formula	symmetry	case	theory	remark	binding energy (positive for attraction) [eV]
Ru	P63/mmc, #194	interstitial-substitutional C-P pair (P on the Ru site), separated by 4.55 Å, 1 host atom adjacent to both, 6 Ru around C, 96-site supercell	PBEsol on rescaled r2SCAN geometries	not checked against measurements; the interaction reaches far, so further shells and periodic images may matter	0.150
Mo	Im-3m, #229	Ti on one Mo site paired with F displaced from the center of a second, vacant Mo site, 108-site cell, d_pair = 3.38 Å, site-to-site distance 2.73 Å, no host neighbors in common, CN(F–Mo) = 5	PBEsol on rescaled r2SCAN geometries	the same calculation in r2SCAN missed its lab check on indium's pairs in Cu and Ag; may include binding to the vacancy beside F	-0.185